* Nb4N3 [I4/mmm], Pd migration by the vacancy mechanism, on Nb's site, paired with a vacancy of Nb, rich limits set by the pure elements or spontaneous vacancies, ignoring other compounds: r²SCAN (remark: this method missed its lab check; diffusion in real samples may be far faster) activation energy for diffusion including vacancy formation in the niobium-rich limit 4.88 eV, activation energy for diffusion including vacancy formation in the nitrogen-rich limit 3.25 eV
* Mo [Im-3m, no. 229], ordered alloy with As substituting for 1 of 16 Mo atoms, charge-neutral Mo15As cell with Pm-3m symmetry, uniaxial tensile loading along [100], all other stress components relaxed to zero: r²SCAN volumetric strain at a tensile strain of 13.4% 4.5 %, volumetric strain at a tensile strain of 15% 4.6 %, volumetric strain at a tensile strain of 17.5% 4.2 %
* Ni2Al3 [P-3m1, no. 164], phosphorus interstitial migration, direction of highest diffusivity, parallel to the (001) plane, at equilibrium P replaces one Al and pushes it off its site: r2SCAN+rVV10 + harmonic transition-state theory on rescaled r2SCAN geometries and vibrations (remark: not checked against measurements; one saddle of the network is mostly a move of host atoms, with an assumed prefactor; most of the impurity would be trapped at vacancies, so a measured diffusivity would be lower) log10 of the diffusion coefficient in m²/s at 100 °C -20.1, log10 of the diffusion coefficient in m²/s at 400 °C -14.0, log10 of the diffusion coefficient in m²/s at 800 °C -11.2, activation energy for diffusion from the Arrhenius slope at 400 °C 1.00 eV, log₁₀[D₀/(m² s⁻¹)] at 400 °C -6.5
* splitting of SiF2N(CH3)2* into N(CH3)2* + SiF2* on the mixed cobalt/silicon-terminated CoSi2(110) surface: r2SCAN+rVV10//rev-vdW-DF2 (remark: the same calculation in rev-vdW-DF2 missed its lab check; the saddle has no imaginary mode on a rigid slab) transition-state energy relative to the adsorbed reactant 0.80 eV